Simulation summary

Task: estimate the transition-state theory on r2SCAN+rVV10 result for the reaction O-H* + HfCp(NMe2)3 → O-Hf(C5H5)(NMe2)2* + HNMe2 (HfCp(NMe2)3 = (cyclopentadienyl)tris(dimethylamido)hafnium) at a full inhibitor layer of (dimethylamino)trimethylsilane (bound by SiMe3(NMe2) + H* → SiC3H9* + C2H7N; 2.8 per nm²), less one molecule per cell, on amorphous SiO2 film surface with an areal OH density of 4.1/nm² (1.45 nm² cell, gas at 10 Pa) (remark: not checked against measurements; one patch of a glass that a learned potential made; the slab has a lower form; with estimated vibrations).
Answer: Arrhenius Ea of the reaction from the adsorbed state at 250 °C 0.14 eV, log10 of the prefactor of the reaction from the adsorbed state in s⁻¹ at 250 °C 11.5, log10 k_fwd (k_fwd in s⁻¹, adsorbed reactant) at 250 °C 10.1, base-10 logarithm of the reverse rate coefficient in s⁻¹ at 250 °C 10.7 and decadic logarithm of the reaction probability per incident molecule at 250 °C -2.7

Task: estimate the transition-state theory on optB88-vdW//r2SCAN+rVV10 result for the reaction O-H* + MoCl5 → O-MoCl4* + HCl at a full inhibitor layer of (dimethylamino)trimethylsilane (bound by SiMe3(NMe2) + H* → SiC3H9* + C2H7N; 2.5 per nm²) on amorphous HfO2 film surface with an areal OH density of 6.7/nm² (1.19 nm² cell, gas at 10 Pa) (remark: not checked against measurements; from a constrained structure, not a true saddle; one patch of a glass that a learned potential made; with estimated vibrations).
Answer: Arrhenius Ea of the reaction from the adsorbed state at 400 °C 0.64 eV, log10 k_fwd (k_fwd in s⁻¹, adsorbed reactant) at 400 °C 5.9 and decadic logarithm of the reaction probability per incident molecule at 400 °C -4.8